## zinc blende ZnS [F-43m, No. 216], (110) face, 9.6 Å slab
revPBE+D3 results
remark: doubtful: it includes the strain energy of another functional's geometry
surface energy: 0.72 J/m²

## indium bismuthide (InBi), (100)-cut slab, ≈10 Å thick, Bi → P substitution at the outermost Bi sites
RPBE results
WF: 4.19 eV

## TaWS2Se2 [P3m1], neutral S vacancy (next to 3 W), 24-atom cell, from the pure elements
PBE+D3(BJ) results
formation enthalpy: 3.92 eV

## ZrHfO4 [I-4m2], neutral Hf vacancy, 30-atom cell, from the pure elements
MACE-MPA-0 (machine-learned potential) results
formation enthalpy: 16.32 eV